{"compound": "rhombohedral YZrP2", "space_group": "R-3m", "system": "(11-20) face, 13.3 Å slab", "method": "HSE06 hybrid DFT", "work function φ [eV]": 3.50}
{"compound": "cubic Sr2TiGaO6", "space_group": "Fm-3m", "method": "HSE06 hybrid DFT", "near-Fermi-level density of states (DOS, window half-width ≈ 0.4 eV) [states/eV per atom]": 0.437}
{"compound": "cubic TiNbMnRu", "space_group": "F-43m", "method": "GGA-PBEsol", "atomic volume [Å^3/atom]": 14.1}
{"compound": "SiO2", "space_group": "P1", "system": "Mg substituting for Si (site 2 of 4), 1 in 8", "method": "GGA-PBEsol", "photon energy at which the absorption coefficient reaches 10 μm⁻¹ [eV]": 7.472, "optical reflectance for 589 nm light [%]": 1.941, "n(589 nm)": 1.188, "imaginary refractive index (589 nm)": 0.242, "n(193 nm)": 1.614, "imaginary refractive index (193 nm)": 0.023}
{"compound": "orthorhombic LaRhSn2", "space_group": "Cmcm", "system": "(100) face, 6.8 Å slab", "method": "r2SCAN meta-GGA", "work function φ [eV]": 3.67}
{"compound": "tetragonal YPdAl5", "space_group": "P4/mmm", "system": "neutral Vac_Al defect (12-fold site), 28-atom simulation cell", "method": "r2SCAN meta-GGA", "near-Fermi-level density of states (DOS, window half-width ≈ 0.4 eV) [states/eV per atom]": 0.262}
{"compound": "hexagonal Sc2Co3Al", "space_group": "P63/mmc", "system": "(10-10) face, 4.3 Å slab", "method": "GGA-PBEsol", "magnetic moment per atom [μB per atom]": 0.38}
{"compound": "trigonal ordered Zr0.75Ti0.25Se0.25Te1.75", "space_group": "P3m1", "system": "neutral Vac_Te defect (site 4 of 7), 36-atom supercell, elemental reference states", "method": "PET-OMat-S (machine-learned potential)", "remark": "doubtful: it includes the strain energy of another functional's geometry", "formation energy E_f [eV]": 2.13}
{"compound": "SrMgAg", "system": "(100) slab, ~9 Å thick, indexed on the ordered crystal's axes, outermost Ag replaced by Hg", "method": "HSE06 hybrid DFT", "work function φ [eV]": 3.02}
{"compound": "NbVO5", "space_group": "Pnma", "system": "Ge substituting for O (site 3 of 4), 1 in 20", "method": "PBEsol+U", "remark": "doubtful: the moment doesn't fit the electron count, so bands are partly filled on this k-mesh", "total magnetization of the cell [μB]": 3.629, "max. atomic spin moment m_s [μB]": 1.825}
{"compound": "Sr2CaAg2Al7", "space_group": "C2/m", "system": "neutral Al vacancy (site 1 of 3), 36-atom cell", "method": "r2SCAN meta-GGA", "avg. 1NN radial relaxation around the defect (+ outward, − inward) [angstrom]": 0.051, "max. displacement of host atoms [angstrom]": 0.117}
{"compound": "rhombohedral HgSnBi2", "space_group": "R-3m", "method": "GGA-PBEsol", "formation energy [eV/atom]": 0.06}
{"compound": "LaIrAl", "space_group": "Pnma", "method": "PET-OMAD-S (machine-learned potential)", "remark": "without LO-TO splitting", "highest phonon wavenumber at q = 0 (without LO–TO splitting) [cm^-1]": 272}
{"compound": "hexagonal Bi3CuSiSe7", "space_group": "P63", "method": "GGA-PBEsol", "atomic volume [Å^3/atom]": 24.5}
{"compound": "rhombohedral Sr2SbBr", "space_group": "R-3m", "system": "(11-20) face, 11.9 Å slab", "method": "r2SCAN meta-GGA", "γ_surf [J/m2]": 0.60}
{"compound": "monoclinic BaZrSiO5", "space_group": "C2/c", "system": "neutral H_i defect, 32-atom supercell, elemental reference states", "method": "r2SCAN+rVV10", "formation energy E_f [eV]": 2.44}
{"compound": "MgAu4Zn2Al", "space_group": "R-3m", "method": "PET-OMat-S (machine-learned potential)", "lowest optical phonon frequency at Γ (imaginary shown as negative) [cm^-1]": 29.46}
{"compound": "ZrBrCl", "system": "2D form", "method": "optB86b-vdW", "remark": "doubtful", "valence band maximum below the vacuum level [eV]": 4.19}
{"compound": "tetragonal Sr2As", "space_group": "I4/mmm", "system": "(100) face, 7.1 Å slab", "method": "PBEsol+D3(BJ)", "work function φ [eV]": 2.59}
{"compound": "tetragonal YInBi2", "space_group": "P4/mmm", "system": "(110) face, 5.9 Å slab", "method": "GGA-PBEsol", "work function φ [eV]": 3.99}
{"compound": "LiRhS2", "space_group": "P-3m1", "system": "(10-10) surface, 6.2 Å film", "method": "GGA-PBEsol", "γ_surf [J/m2]": 0.95}
{"compound": "Ca2AlSi", "system": "(010) slab, ~11 Å thick, indexed on the ordered crystal's axes, outermost Ca replaced by Li", "method": "r2SCAN meta-GGA", "near-Fermi-level density of states (DOS, window half-width ≈ 0.2 eV) [states/eV per atom]": 0.526}
{"compound": "Zr3Ti2Zn", "system": "(110) film, about 9 Å thick, with Hf for the outermost Ti", "method": "HSE12s", "near-Fermi-level density of states (DOS, window half-width ≈ 0.2 eV) [states/eV per atom]": 0.755, "spin polarisation in the vicinity of the Fermi level [%]": -14.46, "max. atomic spin moment m_s [μB]": 0.829}
{"compound": "orthorhombic WPt2", "space_group": "Cmcm", "system": "(001) face, 9.0 Å slab", "method": "r2SCAN meta-GGA", "work function φ [eV]": 5.39}